Simulation summary

ordered GaSb₀.₇₅As₀.₂₅ in Amm2
functional: PBEsol+D3(BJ)
remark: doubtful: it includes the strain energy of another functional's geometry
mixing enthalpy with respect to P42/mnm GaAs and P42/mnm GaSb: 18.54 meV per atom